Calculated properties

CaMgTl2I6 (space group Pm) by DFT (LDA) => cell volume per atom 36.0 Å³/atom
K<sub>2</sub>CdGeTe<sub>4</sub> (space group I-4) by DFT (PBEsol) => cell volume per atom 36.7 Å³/atom
LaZrPd<sub>2</sub> (space group P4/mmm) by r2SCAN+SOC => cell volume per atom 21.5 Å³/atom
SrPdH<sub>4</sub> (space group Immm) by DFT (PBEsol) => cell volume per atom 11.8 Å³/atom
InGa2AlN2As2 (space group Pm), at 4 GPa by r2SCAN+SOC => cell volume per atom 16.7 Å³/atom
KRbAuBr<sub>3</sub>Cl (space group Pm) by PET-MAD-S 1.6 (machine-learned potential) => cell volume per atom 34.5 Å³/atom
HfZrN<sub>2</sub>O (space group I4mm) by DFT (r2SCAN) => cell volume per atom 17.5 Å³/atom
LaNi<sub>2</sub>PO (space group Cmcm) by DFT (LDA) => cell volume per atom 13.1 Å³/atom
Ga<sub>2</sub>Al<sub>4</sub>PNAs<sub>4</sub> (space group Cm) by PET-OMAD-S (machine-learned potential) => cell volume per atom 19.9 Å³/atom
V<sub>3</sub>W<sub>5</sub> (space group Im-3m) by DFT (LDA) => cell volume per atom 14.3 Å³/atom
KZn2BO3Cl2 (space group R32) by hybrid DFT (HSE06) => cell volume per atom 21.2 Å³/atom
ordered Cs<sub>0.5</sub>Rb<sub>0.5</sub>LiHgTe<sub>2</sub> (space group Cmm2) by DFT (PBEsol) => cell volume per atom 34.1 Å³/atom